Computed values

Compound & Symmetry & System & Theory & Relative weight of four-phonon processes in the scattering of heat-conducting phonons at room temperature (r2SCAN Boltzmann transport) [%] & Thermal-conductivity-weighted median phonon mean free path at room temperature from r2SCAN BTE calculations [nm] \\
\hline
orthorhombic Ba3MoO3N2 & Fmm2 & temperature: 300 & r2SCAN+rVV10 & 24 & 5.7 \\
tetragonal CsLaS6 & P4/nbm & temperature: 300 & DFT (r2SCAN) & 21 & 5.5 \\
orthorhombic SrPbGeSe4 & Ama2 & temperature: 300 & DFT (r2SCAN) & 21 & 2.1 \\
alpha-sodium monouranate & - & temperature: 300 & DFT (r2SCAN) & 16 & 14.1 \\